Zn2SnO4 (P4122) containing 7.7×10²⁰ cm⁻³ substitutional Hf on Sn sites (6.25% site fraction) (periodic array of neutral dopants, at the undoped r2SCAN lattice, site symmetry 2) was studied in r2SCAN (remark: not checked against measurements), where its average Hf nearest-neighbor distance equals 2.084 Å, its minimum nearest-neighbor bond length d_min of Hf equals 2.010 Å, its length of the longest bond between hafnium and its nearest neighbours equals 2.161 Å, its displacement of the Hf atom from its ideal lattice site equals 0.06 Å and its average distance from the original host atom to its nearest neighbors before substitution equals 2.076 Å.